| Formula | Space group | Case | experiment | Method | Remark | Result |
|---|---|---|---|---|---|---|
| WIrO4 | P2_1/c | - | - | PBE | - | cell volume per atom 11.3 Å³/atom |
| 1T-SnSe2 | P-3m1 | 2D sheet, 3 ML | - | r²SCAN+D3(BJ) | - | cleavage energy Ecl 0.30 J/m2 |
| MgCu | P4mm | neutral missing copper atom (13-fold site), 24-atom simulation cell | - | PBEsol | - | average outward relaxation of the first-neighbor shell around the defect -0.061 Å; max. displacement of host atoms 0.196 Å |
| C11b NbSi2 | - | - | NbSi2 (hexagonal, P6222): density = 5.7 g/cm³ (298 K) | PBEsol | - | unit-cell parameter a 3.254 Å; lattice parameter c 8.196 Å; calculated density 5.704 g/cm³; nearest-neighbor distance averaged over all atoms 2.669 Å; separation of the closest pair of atoms 2.662 Å |
| cubic BSb(110) surface | - | 5.6 Å thick film | - | RPBE | - | work function 5.04 eV |
| ZrSi2 | Cmcm | neutral Zr interstitial, 30-atom cell | - | r²SCAN+D3(BJ)-ATM | - | near-Fermi-level density of states (DOS, window half-width ≈ 0.4 eV) 0.361 states/eV per atom |
| Sb2STe2 | P3m1 | neutral missing antimony atom (site 5 of 6), 45-atom simulation cell | - | PBE+D3(BJ) | doubtful | total magnetization of the cell 0.001 μ_B; largest local spin magnetic moment μ_spin 0.000 μ_B |
| Ti5C2N3(100) surface | C2/m | 13.1 Å thick film | - | PBEsol | doubtful: it includes the strain energy of another functional's geometry | surface formation energy 4.31 J/m2 |